Computed values

Task: estimate the ωB97X-D3(BJ) result for gaseous InMe2(vinyl)⁻ (doublet, anion of: dimethyl(vinyl)indium).
Answer: zero-point energy 2.989 eV